Q: What does r2SCAN give for β-gallium sesquioxide in C2/m, #12 (-1% biaxial strain in the (001) plane)?
A: The lowest optical-branch frequency at the BZ center (negative for an imaginary mode) is 111.6 1/cm, the mean clamped-ion dielectric constant is 3.761 and the isotropically averaged refractive index n(λ → ∞) is 1.939.
As measured, unstrained Ga2O3 (C2/m) has a refractive index of 1.88 (single crystal, at 980 nm, higher of two values). As measured, unstrained Ga2O3 (β, C2/m) has an electronic permittivity of 3.53.

Q: What does LDA give for RuMoTi2 in Fm-3m, #225?
A: The lowest optical-branch frequency at the BZ center (negative for an imaginary mode) is 180.2 1/cm.

Q: What does PBEsol give for mercury monoxide in R3m, #160?
A: The lowest optical-branch frequency at the BZ center (negative for an imaginary mode) is 23.07 1/cm.

Q: What does PBEsol give for In2Ni2Co in P3m1, #156?
A: The lowest optical-branch frequency at the BZ center (negative for an imaginary mode) is 113.7 1/cm.

Q: What does PBEsol give for Ta3Ti2W in Cmmm?
A: The lowest optical-branch frequency at the BZ center (negative for an imaginary mode) is 80.41 1/cm.

Task: estimate the PBEsol result for Fe2GdSi2 in I4/mmm, #139 (on the lattice of LaFe2Si2).
Answer: lowest optical-branch frequency at the BZ center (negative for an imaginary mode) 114.2 1/cm

Task: estimate the LDA result for Cr3Si-type trimolybdenum silicide.
Answer: lowest optical-branch frequency at the BZ center (negative for an imaginary mode) 140.7 1/cm

Q: What does r2SCAN give for CaBO3 in P1, #1?
A: The lowest optical-branch frequency at the BZ center (negative for an imaginary mode) is 99.26 1/cm, the mean clamped-ion dielectric constant is 2.777 and the isotropically averaged refractive index n(λ → ∞) is 1.666.

Q: What does PET-OMat-S+D3(BJ) (machine-learned potential) give for Al3PAs2 in I-4m2, #119 (+1.6% biaxial strain in the (110) plane)?
A: The lowest optical-branch frequency at the BZ center (negative for an imaginary mode) is 87.55 1/cm, the average κL at room temperature is 46.01 W m-1 K-1, the κ_lat ⊥ c at room temperature is 50.71 W m-1 K-1 and the isotropic average of the lattice thermal conductivity tensor at room temperature in the absence of isotopic disorder is 46.01 W m-1 K-1.

Task: estimate the PET-OMat-S (machine-learned potential) result for AlGa4N2As3 in R3m, #160.
Answer: lowest optical-branch frequency at the BZ center (negative for an imaginary mode) 43.29 1/cm

Q: What does HSE06 give for Sr2In2O2Te3 in C2/m?
A: The lowest optical-branch frequency at the BZ center (negative for an imaginary mode) is 25.72 1/cm.

Q: What does PBEsol give for Mn6Ta3ZrHf2 in Cmmm, #65?
A: The lowest optical-branch frequency at the BZ center (negative for an imaginary mode) is 91.72 1/cm.

Q: What does HSE06 give for ordered Cs0.5Rb1.5Te in P-4m2, #115?
A: The lowest optical-branch frequency at the BZ center (negative for an imaginary mode) is 41.62 1/cm.

Task: estimate the MACE-MPA-0 (machine-learned potential) result for ZrHfCGe in P-6m2, #187.
Answer: lowest optical-branch frequency at the BZ center (negative for an imaginary mode) 63.09 1/cm

Q: What does LDA give for L12 Ir3Sc?
A: The lowest optical-branch frequency at the BZ center (negative for an imaginary mode) is 134.1 1/cm.

Task: estimate the PBEsol result for barium aluminum tantalate in Fm-3m, #225.
Answer: lowest optical-branch frequency at the BZ center (negative for an imaginary mode) 135.1 1/cm, mean clamped-ion dielectric constant 4.704, average κL at room temperature 8.822 W m-1 K-1, isotropic average of the lattice thermal conductivity tensor at room temperature in the absence of isotopic disorder 8.858 W m-1 K-1, isotropically averaged refractive index n(λ → ∞) 2.169 and birefringence Δn (ne − no) 0.000

Q: What does PBEsol give for ZnPb3S4 in P4/mmm, #123?
A: The lowest optical-branch frequency at the BZ center (negative for an imaginary mode) is -147.5 1/cm.

Q: What does PBEsol give for Sc5Co4Fe in P4/mmm?
A: The lowest optical-branch frequency at the BZ center (negative for an imaginary mode) is 61.63 1/cm.

Q: What does WC give for AlHfC2 in P4/mmm, #123 (+2.4% uniaxial strain along [001])?
A: The lowest optical-branch frequency at the BZ center (negative for an imaginary mode) is 122.4 1/cm.

Q: What does HSE06 give for ordered NbAs0.25P0.75 in Pmm2, #25 (-4.5% biaxial strain in the (001) plane, other dimensions held)?
A: The lowest optical-branch frequency at the BZ center (negative for an imaginary mode) is 85.16 1/cm.

Task: estimate the HSE06 result for Al2V in P6/mmm, #191.
Answer: lowest optical-branch frequency at the BZ center (negative for an imaginary mode) -27.25 1/cm

Q: What does SevenNet-l3i5 (machine-learned potential) give for platinum monoboride in I4/mmm, #139?
A: The lowest optical-branch frequency at the BZ center (negative for an imaginary mode) is 112.9 1/cm.

Task: estimate the MACE-MPA-0 (machine-learned potential) result for TiNbGe in P-62m, #189.
Answer: lowest optical-branch frequency at the BZ center (negative for an imaginary mode) 124.9 1/cm

Q: What does SevenNet-l3i5 (machine-learned potential) give for NbVN in P4/nmm?
A: The lowest optical-branch frequency at the BZ center (negative for an imaginary mode) is 97.41 1/cm.